Computed values

Task: estimate the rev-vdW-DF2 result for TiWZn6 (P4/mmm).
Answer: electronic density of states near the Fermi level (within about 0.2 eV) 0.351 states/eV per atom

Q: What does PBEsol give for InGaAlP<sub>3</sub> (Cm)?
A: The heat of formation is -0.4 eV per atom.

Task: estimate the PBE result for YScIn<sub>2</sub>N<sub>4</sub> (Fmmm) (-1.5% strain applied along the [010] axis).
Answer: direction-averaged hole mass m<sub>h</sub> (harmonic mean) 0.506 m0, total energy per atom referenced to zero strain 1.909 meV per atom and applied uniaxial stress (σ > 0 for tension) -3.061 GPa

Task: estimate the PBEsol result for laffittite (AgHgAsS<sub>3</sub>) (-4.5% equibiaxial strain in (001), other strain components zero).
Answer: electron band mass 0.89 m0